First-principles data

crystal	symmetry	case	method	result
B4 ZnO	-	point defect N_O, substitution level 1/18	GGA-PBE	lattice constant a 3.274 Å; lattice constant c 5.309 Å; mean distance from the doped site to its 4 nearest neighbours 1.956 Å; change in volume per atom -0.025 %
Th2Sn3Bi3	No. 166	point defect Al_Sn, substitution level 1/12	r²SCAN	lattice constant a 6.836 Å; lattice constant c 16.79 Å; mean distance from the doped site to its 12 nearest neighbours 3.373 Å; change in volume per atom -0.689 %
MoSeTe	P-3m1	As substituting for Se, 1 in 8	rev-vdW-DF2	lattice constant a 3.429 Å; lattice constant c 13.38 Å; mean distance from the doped site to its 3 nearest neighbours 2.537 Å; change in volume per atom -0.725 %
Ge3Sn2SiN8	No. 166	-	GGA-PBE	lattice constant a 6.032 Å; lattice constant c 14.71 Å
HgZnTe2	No. 156	point defect Ga_Zn, 11.1% Ga-doped	GGA-PBE	lattice constant a 4.555 Å; lattice constant c 7.456 Å; mean distance from the doped site to its 4 nearest neighbours 2.812 Å; change in volume per atom 1.115 %
YN	F-43m	-	GGA-PBE	lattice constant a 5.276 Å
SnSi5C6	No. 157	point defect Fe_Si (site 2 of 2), substitution level 1/15	r²SCAN	lattice constant a 5.488 Å; lattice constant c 5.163 Å; mean distance from the doped site to its 4 nearest neighbours 2.010 Å; change in volume per atom 0.800 %
Nb2CS2	-	point defect Sb_Nb in a sheet, substitution level 1/14	LDA	lattice constant a 3.248 Å; height between the outermost atoms 5.688 Å; mean distance from the doped site to its 6 nearest neighbours 2.454 Å; change in area per atom 1.636 %
In6N5P	No. 156	point defect Zn_In (site 2 of 6), substitution level 1/24	GGA-PBEsol	lattice constant a 3.591 Å; lattice constant c 17.93 Å; mean distance from the doped site to its 4 nearest neighbours 2.084 Å; change in volume per atom -1.045 %
GeSi5	No. 10	-	GGA-PBE	lattice constant a 6.763 Å; lattice constant b 3.905 Å; lattice constant c 9.549 Å
TiMoS2Se2	No. 156	-	rVV10	lattice constant a 3.363 Å; lattice constant c 12.58 Å
In3PAsBi	No. 5	-	GGA-PBEsol	lattice constant a 6.210 Å; lattice constant b 18.76 Å; lattice constant c 4.392 Å; density 6.050 g/cm³; mean distance to the nearest neighbour 2.658 Å; mean distance from Bi to its 4 nearest neighbours 2.845 Å